DFT results

Task: estimate the DFT (LDA) result for Al at the Ge position (AlGe) in alpha-quartz GeO2 (16.7% Al doping).
Answer: net μ_spin per cell 1 Bohr magnetons and maximum spin magnetic moment on a single atom 0.159 Bohr magnetons

Q: What does PBEsol+U give for P substituting for S (next to 2 Mg and 2 Zn) in MgZn3S4 (space group Pmm2) (under +3% of biaxial strain in the (001) plane, 25% P) (remark: doubtful)?
A: The net μ_spin per cell is 0.218 Bohr magnetons and the maximum spin magnetic moment on a single atom is 0.077 Bohr magnetons.

Q: What does DFT-r2SCAN give for a neutral H interstitial in Co3O4 (space group Fd-3m) (28-atom cell)?
A: The net μ_spin per cell is 0.953 Bohr magnetons and the maximum spin magnetic moment on a single atom is 2.287 Bohr magnetons.

Task: estimate the DFT-PBEsol result for Ga at the Ni position (GaNi) in NiCuO4 (space group Imma) (1 out of 4).
Answer: net μ_spin per cell 1.468 Bohr magnetons and maximum spin magnetic moment on a single atom 0.140 Bohr magnetons

Q: What does DFT-PBE give for Ti at the Sc position (TiSc) (site 1 of 2) in ScAlN2 (space group P-3m1) (1 out of 12) (remark: doubtful)?
A: The net μ_spin per cell is 0.183 Bohr magnetons and the maximum spin magnetic moment on a single atom is 0.039 Bohr magnetons.

Q: What does DFT-PBE give for a neutral vacant Cl site (VCl) (site 2 of 3) in Ca6PBiCl6 (space group P4/mmm) (calculated in a cell of 28 atoms)?
A: The net μ_spin per cell is 1.006 Bohr magnetons and the maximum spin magnetic moment on a single atom is 0.039 Bohr magnetons.

Q: What does SCAN give for C substituting for N (site 1 of 8) in SnGe3Si2N8 (space group Pm) (6.25% C)?
A: The net μ_spin per cell is 1 Bohr magnetons and the maximum spin magnetic moment on a single atom is 0.404 Bohr magnetons.

Q: What does PBE+D3(BJ) give for a neutral vacant Sb site (VSb) (site 3 of 5) in InAl4Sb5 (space group P1) (calculated in a cell of 30 atoms) (remark: doubtful: the moment doesn't fit the electron count, so bands are partly filled on this k-mesh)?
A: The net μ_spin per cell is 0.778 Bohr magnetons and the maximum spin magnetic moment on a single atom is 0.059 Bohr magnetons.

Task: estimate the PBEsol+D3 result for Sb substituting for Se (4-fold site) in K4SrSe2F2 (space group P4/mmm) (12.5% Sb) (remark: doubtful: it relaxed to a cell whose proportions differ from the given one's by over 8%).
Answer: net μ_spin per cell 1 Bohr magnetons and maximum spin magnetic moment on a single atom 0.668 Bohr magnetons

Q: What does AM05 give for N at the O position (NO) (4-fold site) in Sr2ZrTiO6 (space group I4/m) (16.7% N doping)?
A: The net μ_spin per cell is 1 Bohr magnetons and the maximum spin magnetic moment on a single atom is 0.541 Bohr magnetons.

Task: estimate the vdW-DF-C09 result for neutral N in an interstitial position (N_i) in Na5NiSO2 (space group P4/mmm) (calculated in a cell of 36 atoms).
Answer: net μ_spin per cell 6.087 Bohr magnetons and maximum spin magnetic moment on a single atom 1.054 Bohr magnetons

Q: What does TASK give for Ce at the La position (CeLa) in LaAlO3 (space group Imma) (25% Ce doping)?
A: The net μ_spin per cell is 1 Bohr magnetons and the maximum spin magnetic moment on a single atom is 0.951 Bohr magnetons.